Calculated properties

With r2SCAN meta-GGA, we obtain for a (110) slab of Cu1 Ti1 Zr1 (about 9 Å thick, with Au for the outermost Cu) a near-Fermi-level density of states (DOS, window half-width ≈ 0.2 eV) of 0.739 states/eV per atom, a near-EF spin polarization of 15.29 % and a largest on-site spin moment of 0.987 μB.
Calculations on a Co2 Cu3 Ni2(101̄1) slab (#166) (8.5 Å film) with r2SCAN meta-GGA yield a near-Fermi-level density of states (DOS, window half-width ≈ 0.2 eV) of 0.734 states/eV per atom, a near-EF spin polarization of -59.57 % and a largest on-site spin moment of 2.081 μB.
Calculations on the (010) surface of PtPd5GeSi2 (Amm2) (11.2 Å film) with GGA-PBEsol yield a near-Fermi-level density of states (DOS, window half-width ≈ 0.2 eV) of 0.265 states/eV per atom.
With r2SCAN meta-GGA, we obtain for an Au1 Co2 V2(100) slab (#127) (13.6 Å film) a near-Fermi-level density of states (DOS, window half-width ≈ 0.2 eV) of 1.201 states/eV per atom.